Computed values

r2SCAN on HSE06 geometries gives Pt_Al in α-Al2O3 (charge -1, spin 1, about C3 symmetry, nucleus: Pt with 6 O at 2.09 to 2.22 Å, part of the defect and with the most spin) (remark: transition-metal guests' couplings missed their lab check; the orbital term is left out, and may be large; in a test radical the isotropic part was over 25% off the all-electron value) an axial ¹⁹⁵Pt hyperfine coupling b (A∥ = a + 2b) of -22.1 MHz.
r2SCAN-D4/SMD//B3LYP-D4 predicts that the aqueous cleavage of the Si-O bond of Si(OH)2-O in the ring Si(OH)2O(SiH2O) (a cluster model of strained SiO2) by HO2⁻ (keeping its O-O bond) (3 further explicit waters, etchant at 1 mol/L, associative path) (remark: this method missed its lab check; another of the molecules may react from a side branch more easily) has a Gibbs energy barrier at 25 °C (largest rise from the reactants or any minimum reached first) of 31.4 kJ/mol and a log10 of the Eyring rate per bond in s⁻¹ (25 °C, 1 mol/L of etchant) of 7.3.
r2SCAN predicts that an O atom (bonded to 3 In and 1 Zn at 1.98 to 2.39 Å) in amorphous oxide of In and Zn in the atomic ratio 5:1 (defect-free, quenched sample 3) (remark: such values missed their lab check; a learned potential made the glass) has a quadrupole coupling C_Q of ¹⁷O of 1.63 MHz and a field-gradient asymmetry η of 0.30.
r2SCAN gives the recoil ejection of Br from the surface of bare m-HfO2(-111) surface with HBr added (0.8 per nm²) (kick along the outward normal to the Br atom, which has 3 Br-Hf bonds to the surface and is outermost, 1.31 nm² cell at 0 K) a mean length of its Br-Hf bonds to the surface (before the kick) of 3.25 Å, a Bader charge of the kicked Br (before the kick) of -0.70 e and a mean Bader charge of the Hf bonded to it (before the kick) of 2.61 e.
r2SCAN+rVV10 predicts that a short-circuited Pt(111)/wurtzite Al0.67Sc0.33N(0001)/Pt(111) capacitor (8 cation planes thick, ordered alloy with zigzag chains of the rarer cation, fcc Pt strained to fit the film, abrupt single-domain model, with Ga in place of all the outermost cations at its top interface, polarized toward the top interface, planes counted from the interface that the polarization points away from) (remark: not checked against measurements) has an out-of-plane polar cation-anion offset in cation plane 7 of 0.52 Å and an out-of-plane polar cation-anion offset in cation plane 8 of 0.61 Å.
PBEsol predicts that grain boundary diffusion of Ag along the Σ5 (210)[001] symmetric tilt grain boundary in fcc Ir (remark: the same calculation in r2SCAN missed its lab check) has a migration barrier of the pair of substitutional Ag and a vacancy on Ir sites (along [001]) of 2.24 eV, a migration barrier of the pair of substitutional Ag and a vacancy on Ir sites (along [1-20]) of 2.35 eV, a migration barrier of the Ag interstitial or interstitialcy (along [001]) of 1.92 eV and a migration barrier of the Ag interstitial or interstitialcy (along [1-20]) of 2.65 eV.
r2SCAN molecular dynamics gives the recoil ejection of Si from the surface of bare 4H-SiC(11-20) (kick along the outward normal to the Si atom, which has 3 Si-C bonds to the surface and lies 0.23 Å below the highest atom, 1.07 nm² cell at 0 K, one trajectory after a recoil of 14.0 eV) a gain in potential energy (at 54.75 fs) of 10.94 eV, a gain in potential energy (at 69.74 fs) of 11.54 eV and a gain in potential energy (at 90.53 fs) of 11.64 eV.
harmonic transition-state theory on rev-vdW-DF2 gives dissociation of adsorbed Si2H6 into SiH3SiH2* and H* on Si-terminated Mo5Si3(110) (remark: this method missed its lab check on barriers; it probably has a faster way to split; no saddle, as the path falls straight to the products; a reactant or product has no intact minimum) a log10 of the backward rate constant in s⁻¹ (300 °C, per site at unit coverages) of 7.3.
PBEsol on HSE06 geometries predicts that the F_O–Ge_Zr pair in monoclinic ZrO2 (charge 0, spin 1/2, on the O site with 3 Zr at a mean 2.09 Å, about C1 symmetry, nucleus: O with 1 Ge at 1.92 Å and 2 Zr at 2.09 to 2.11 Å, 1.92 Å from the atom with the most spin) (remark: this charge is never the stable one) has an isotropic ¹⁷O hyperfine coupling a of -30.9 MHz, an axial ¹⁷O hyperfine coupling b (A∥ = a + 2b) of -12.5 MHz, a quadrupole coupling eQVzz/h of ¹⁷O of -2.94 MHz and a net spin on the atom (in its Voronoi cell) of 0.082 electrons.
TASK predicts that O_i near the a-HfO2/a-InGa3Zn2O8 interface (5.9 Å into the amorphous InGa3Zn2O8 from interface 1, bonded to 1 Ga + 1 O + 1 Zn at charge 0, bonded to 3 Ga at charge -2) (remark: one site in one model; includes a wider rearrangement of the stack; the defect moves or rebonds away from this site; not converged with the cell's size; its depth differs with its charge; the same calculation in HSE06 missed its lab check) has an effective correlation energy U (charge -1) of -0.52 eV.
r2SCAN ΔSCF on HSE06 geometries gives a Si atom (bonded to 3 O at 1.59 to 1.84 Å and 1 N at 1.67 Å; 2.8 Å from the defect's centre; 2.2 Å into the amorphous Si4O5N2 from the interface) at an O vacancy (charge +1; spin moment 1 μB; 4.7 Å into the amorphous Si4O5N2 from the interface) in a stack of Si(001)–Si4O5N2 interface (remark: atoms' shifts narrowly missed their lab check; one small model of the interface; the mean of any spin-split line; atoms move off their sites; a bond of the stack has broken; the frozen core made Si's shifts 12% too large in test molecules; includes this model's interface dipole) a core-level Si 2p binding-energy shift (relative to the mean line inside the Si without the defect) of 4.57 eV.
rev-vdW-DF2 predicts that solid Zn2(C6H12NS2)4 (C6H12NS2 has SMILES CCN(C(=S)[S-])C(C)C) (molecular crystal, space group P21/c, 2 formula units per primitive cell) (remark: this method missed its lab check on differences between like compounds; melting and decomposition are ignored; this method overstates metal-organics' vapor pressures, on average over tenfold; this functional's sublimation energies depend on the pseudopotentials) has a log10 of the vapor pressure in Pa (200 °C) of 0.8, a log10 of the vapor pressure in Pa (250 °C) of 2.5 and a log10 of the vapor pressure in Pa (300 °C) of 3.9.